Computed values

Compound, Space group, System, Method, EB referred to the valence-band maximum (VBM) [eV]
fergusonite LuTaO4, "C2/c, monoclinic", Ta 4f7/2 photoelectron line, HSE, 22.60
PbS, "Cmcm, orthorhombic", Pb 4f7/2 photoelectron line, HSE, 135.52
Ca4Al6O13, "I-43m, cubic", Al 2p3/2 photoelectron line, HSE, 70.08
SrNi2S4, "P21/m, monoclinic", S 2p3/2 photoelectron line, HSE, 160.66